First-principles data

crystal; symmetry; method; ρ [g cm⁻³]; energy relative to the most stable decomposition products [meV/atom]; observed
FeTbO3; Pnma, orthorhombic; r2SCAN+U; 7.69; -21; density 7.657 g/cm³ (single crystal, X-ray density, X-ray diffraction)